Bis(cyclopentadienyl)ruthenium adsorbed on methylated a-SiO2 representing SiOCH, with surface densities of 2.8 nm⁻² for Si-CH3 and 1.4 nm⁻² for OH (simulation cell cross-section 1.45 nm²) was studied in rev-vdW-DF2//r²SCAN+rVV10 (remark: not checked against measurements; one patch of a glass that a learned potential made; the slab may have a lower form), where its energy change on adsorption of the intact molecule (negative if bound) equals -0.66 eV.
gaseous TaBr (name: tantalum monobromide) was studied in B2GP-PLYP-D3(BJ)//ωB97X-D3(BJ) (remark: not checked against measurements; a ground state's spin is unsure; spin-contaminated), where its adiabatic EA equals 1.31 eV.
Within rev-vdW-DF2, the reaction SiH* → H* + Si* on Si-terminated HfSi(210) (axes b < c < a) is found to have a d(Si–H) at the transition state for the bond being cleaved of 1.92 Å, a transition-state imaginary-mode wavenumber with immobile slab atoms, sign dropped of 303 cm-1, a net QTAIM charge on the adsorbate in the transition state of -0.70 e and a ZPE(TS) − ZPE(reactant state) of -0.08 eV.
Within r²SCAN ΔSCF on HSE06 geometries, an O atom (bonded to 4 Hf at 2.16 to 2.44 Å; 5.3 Å into the amorphous HfO2 from the SiO2/HfO2 interface nearest the channel's lower face) in a stack of La-doped HfO2/SiO2 on Si(001) (remark: atoms' shifts narrowly missed their lab check; one small model of the interface; includes this model's interface dipole) is found to have an O 1s binding energy shift with respect to the average peak position within the amorphous SiO2 on the upper surface of the channel of -1.79 eV.
aqueous [SbF(OH)4]²⁻ (distorted square pyramidal, singlet) was studied in ωB97M-V/SMD//B3LYP-D4 with no outer waters, where its Sb–F Wiberg bond index equals 0.25, its minimum Sb–OH Wiberg bond order equals 0.45 and its maximum antimony–hydroxide bond order (Wiberg) equals 0.59.
Within binary-encounter-Bethe (BEB) theory on Hartree-Fock orbitals with an ωB97M-V threshold, gaseous ClF5 (name: chlorine pentafluoride) (remark: not checked against measurements) is found to have a total electron-impact ionization cross section at the peak of 7.20 Å² and an E(σ_max) for electron-impact ionization of 126 eV.
Within LAK on r²SCAN geometries, an In atom (neighbours O at 1.99, 2.03, 2.07 and 2.11 Å; nearest metal Zn at 3.27 Å; 4.49 Å from the defect) at an O vacancy (charge +1; the missing O was bonded to 2 In, 1 Ga and 1 Zn; nearest metals Ga at 1.8 Å, Zn at 2.3 Å, In at 2.4 Å, In at 3.1 Å and Ga at 3.7 Å) in a-InGaZnO4 (low density, 5.24 g/cc) (remark: not checked against measurements; a learned potential made the glass; the isotropic part lacks core polarization; this form is never the stable one in HSE06) is found to have a ¹¹⁵In Fermi contact hyperfine coupling of 87.0 MHz, an A_min(¹¹⁵In) (hyperfine principal value of smallest magnitude) of 85.0 MHz, a second-strongest principal hyperfine coupling to the indium-115 nucleus of 86.0 MHz and a principal value of A(¹¹⁵In) with the largest magnitude of 90.0 MHz.
The band of the scissor of GeH2 bonded to two Si (one mode per cell) at the reacting site before the step H* + H* → H2(g) (with one atom from each of two neighbouring top atoms that aren't dimerised (SiH-H and GeH-H); each site atom also has an outer H) on Si(001)-(2×1) surface covered with adsorbed hydrogen (supercell cross-section 2.4 nm²) was studied in DFT-PBEsol (remark: not checked against measurements; rough, from few k-points), where its infrared intensity per cell, sum of the two in-plane polarizations equals 13 km/mol.
the removal of one bromine atom from an isolated MoBr2(CO) molecule to leave MoBr(CO) was studied in r²SCAN-D4//ωB97X-D3(BJ) (remark: not checked against measurements), where its D_0 equals 3.05 eV.
the gas-phase dissociation SnMe3I⁻ → SnMe3 + I⁻ was studied in ωB97M-V//ωB97X-D3(BJ) (remark: not checked against measurements), where its D(0 K) equals 0.60 eV.
An Al(i) center in AuAl (space group #11) (most favourable hollow-site position identified, excluding dumbbell configurations, for the cell choice with β = 92°) was studied in RPBE + dilute-defect thermodynamics with r²SCAN vibrations (remark: not checked against measurements), where its log10 of the equilibrium defect concentration per lattice site at 400 °C in the stoichiometric crystal equals -11.4, its log₁₀ of the thermal-equilibrium defect concentration per lattice site at 400 °C for an 0.2 at.% Al excess equals -10.1 and its log₁₀ of the thermal-equilibrium defect concentration per lattice site at 400 °C for an 0.2 at.% Au excess equals -13.4.
the decomposition of surface-bound CH3NC(CH3)NCH2 to surface-bound CH3NC(CH3)NCH and hydrogen adatom on Ru(10-11) was studied in r²SCAN+rVV10//rev-vdW-DF2 (remark: not checked against measurements), where its reaction energy at infinite separation of the adsorbed species equals -0.62 eV.
aluminum at a Σ = 7 (111) twist boundary in an fcc copper bicrystal (lowest-energy site, one solute atom per 1.16 nm²) was studied in DFT (r2SCAN), where its distance from the Al solute to the nearest Cu atom equals 2.50 Å, its net Bader charge of the Al solute equals 1.70 e and its Voronoi cell volume of the Al solute equals 11.8 Å3.
Within HSE06 on r²SCAN+rVV10 geometries, the antipolar Pbca phase of Hf0.25Zr0.75O2 with 6.25% Ge substitution on the cation sublattice (zero pressure, one Zr23Hf7Ge2O64 SQS) (remark: not checked against measurements) is found to have a theoretical energy gap (counting any defect levels) of 5.0 eV.
A surface Al atom (bonded to 6 Ni and 4 Al, and to Ni of the adsorbate; level with the adsorbate-free surface's top heavy atom) beside reacted Ni(CO)4 (split into C3NiO3 (on Al and Ni) and CO (on Ni)) on clean NiAl(110) (adsorbate coverage of 1.08 per nm²) was studied in RPBE ΔSCF on r²SCAN+rVV10 geometries (remark: its lab check passed, but had no case like this; its calibration, in a metal, may not carry over; other products may be lower), where its binding energy of the Al 2p3/2 photoemission line (zero at the Fermi level, calibrated using one measured line) equals 72.49 eV.
Within scalar-relativistic r²SCAN, a pair of neutral Fe and Rh atoms in vacuum (lowest unrestricted SCF solution located) is found to have a difference between the numbers of majority- and minority-spin electrons at 0.6 Å of 1, a difference between the numbers of majority- and minority-spin electrons at 0.7 Å of 3, a difference between the numbers of majority- and minority-spin electrons at 0.8 Å of 3, a difference between the numbers of majority- and minority-spin electrons at 0.9 Å of 3, a difference between the numbers of majority- and minority-spin electrons at 1 Å of 1 and a difference between the numbers of majority- and minority-spin electrons at 1.1 Å of 1.